Task: estimate the sX-LDA result for a (100) film of TaAsO5 (about 10 Å thick (on the ordered crystal's own axes), with Se for the outermost O).
Answer: ionization energy 6.09 eV

Task: estimate the HSE06+D3(BJ) result for a freestanding sheet of MnS2O6F2 (space group P-3, No. 147) (3 layers).
Answer: ionization energy 7.92 eV

Task: estimate the HSE06 result for the (110) face of HfV2O6 (space group C2/m, No. 12) (6.5 Å film).
Answer: ionization energy 6.54 eV

Q: What does HSE06 give for the (11-20) surface of Eu2PBr (space group R-3m) (4.2 Å film)?
A: The ionization energy is 3.53 eV.

Task: estimate the PBEsol result for the (010) face of In3GaN2As2 (space group Cm, No. 8) (9.6 Å film).
Answer: ionization energy 4.94 eV

Task: estimate the HSE06 result for the (100) face of Ca2Pb (space group Pnma, No. 62) (18.4 Å film).
Answer: ionization energy 2.67 eV

Task: estimate the r2SCAN result for a (010) slab of AgOF (about 10 Å thick (on the ordered crystal's own axes)) (remark: doubtful: the cell's symmetry or starting geometry may have kept it from a lower structure).
Answer: ionization energy 5.70 eV

Q: What does rVV10 give for the (100) face of Mg3ZnO4 (space group P4/nmm, No. 129) (7.5 Å film)?
A: The ionization energy is 4.55 eV.

Q: What does vdW-DF3-opt1 give for the (001) face of InSeO3F (space group P-1, No. 2) (13.1 Å film)?
A: The ionization energy is 7.20 eV.

Q: What does GAM give for the (010) surface of In3GaPSb3 (space group Cm) (8.8 Å film)?
A: The ionization energy is 4.69 eV.

Q: What does PBEsol give for the (100) face of In2Ga2S5Se (space group C2, No. 5) (18.6 Å film) (remark: doubtful: the cells may differ in a second way, such as a distortion that only some of them made, so their differences needn't come from the stated change)?
A: The ionization energy is 6.07 eV.

Q: What does PBEsol give for the (010) face of CsLiCu2Br4 (space group I222, No. 23) (12.5 Å film)?
A: The ionization energy is 5.37 eV.

Q: What does HSE06 give for the (100) face of CdSe (space group P42/mnm, No. 136) (11.1 Å film)?
A: The ionization energy is 6.28 eV.
Experiment gives CdSe (wurtzite, P63mc) an ionisation energy of 6.62 eV (photothreshold).

Q: What does r2SCAN+D3(BJ) give for the (100) face of Cd3Hg2S4Te (space group Imm2, No. 44) (8.5 Å film)?
A: The ionization energy is 5.57 eV.

Q: What does r2SCAN+D4 give for the (100) surface of GaAlNAs (space group Pmn21) (8.7 Å film)?
A: The ionization energy is 5.31 eV.

Task: estimate the HISS+SOC result for the (110) face of Ba2SeTe (space group P4/mmm, No. 123) (16.9 Å film).
Answer: ionization energy 4.85 eV

Q: What does HSEsol give for the (100) face of BeZn3Se4 (space group I-42m, No. 121) (11.0 Å film)?
A: The ionization energy is 6.62 eV.

Q: What does HSE06 give for the (110) face of chalcopyrite BeGeN2 (7.4 Å film)?
A: The ionization energy is 6.63 eV.

Task: estimate the r2SCAN result for the (010) face of MgHgS2 (space group Pmc21, No. 26) (21.0 Å film).
Answer: ionization energy 6.47 eV

Q: What does HISS give for the (010) face of arsenopyrite-type FeAsSe (11.6 Å film)?
A: The ionization energy is 5.03 eV.

Task: estimate the optB88-vdW result for a (101) slab of CaCl2 (about 14 Å thick).
Answer: ionization energy 7.21 eV

Task: estimate the r2SCAN result for the (110) face of BaRu2O8 (space group C2/m, No. 12) (9.4 Å film).
Answer: ionization energy 6.02 eV

Q: What does vdW-DF-cx give for a freestanding sheet of ZrSnSe4 (space group Imm2, No. 44) (2 layers) (remark: doubtful)?
A: The ionization energy is 5.54 eV.

Task: estimate the r2SCAN result for the (010) surface of Ga3NAsSb (space group Cm) (5.7 Å film).
Answer: ionization energy 5.21 eV

Q: What does BEEF-vdW give for the (010) face of GaAlB2P4 (space group Cm, No. 8) (8.7 Å film)?
A: The ionization energy is 5.71 eV.

Task: estimate the HSE06 result for the (100) face of VO2 (space group I4/m, No. 87) (15.0 Å film).
Answer: ionization energy 6.55 eV

Q: What does r2SCAN give for the (11-20) face of GaAl2BP4 (space group P3m1, No. 156) (5.5 Å film)?
A: The ionization energy is 5.26 eV.

Q: What does r2SCAN+rVV10 give for the (110) surface of In2GaAlS6 (space group C2/c) (8.3 Å film)?
A: The ionization energy is 6.43 eV.

Q: What does LDA give for the (110) face of NaTaN2 (space group I-42d, No. 122) (11.3 Å film)?
A: The ionization energy is 4.16 eV.

Task: estimate the r2SCAN result for a sheet of CuF3.
Answer: ionization energy 10.17 eV

Q: What does LDA give for the (001) surface of Cd2CuP2O8 (space group P-1) (19.5 Å film)?
A: The ionization energy is 6.83 eV.

Task: estimate the HSE06 result for the (11-20) face of ScSnO2 (space group R-3m, No. 166) (6.4 Å film).
Answer: ionization energy 3.87 eV